Computed values

| Compound | Method | Remark | Result |
|---|---|---|---|
| film of rhombohedral CaGa2As2(10-14) on orthorhombic CsS(101) | r²SCAN+rVV10 | - | work of separation 0.470 J/m²; shortest distance across 2.44 Å; interface dipole 3.06 eV |
| film of fcc Al(100) on tetragonal AcOCl(001) | r²SCAN+rVV10 | this method failed a lab check: work of separation | work of separation 0.250 J/m² |
| film of cubic Bi4Si3O12(100) on hexagonal BeO(11-20) | r²SCAN+rVV10 | - | work of separation 0.824 J/m²; shortest distance across 1.58 Å; interface dipole -0.643 eV |
| film of tetragonal Y2BiO2(101) on orthorhombic AlGaN2(100) [wurtzite (11-20)] | r²SCAN+rVV10 | this method failed a lab check: work of separation | work of separation 1.78 J/m² |
| film of tetragonal Rb2HgO2(101) on hexagonal Li3P(0001) | r²SCAN+rVV10 | - | work of separation 0.589 J/m²; shortest distance across 1.87 Å; interface dipole -1.73 eV |
| film of body-centered tetragonal In(101) on olivine-type BeAl2O4(100), lattice match 3 | r²SCAN+rVV10 | this method failed a lab check: work of separation | work of separation 1.22 J/m² |
| film of tetragonal Ba2OTe(001) on cubic SrO(100) | r²SCAN+rVV10 | - | work of separation 0.411 J/m²; shortest distance across 2.95 Å; interface dipole 0.671 eV |
| Ru(0001)/LiF(110) interface | r²SCAN+rVV10 | this method failed a lab check: a work of adhesion's change between two substrates | work of separation 0.610 J/m²; work of adhesion (at most twice the metal's surface energy) 0.614 J/m²; contact angle 144 degrees |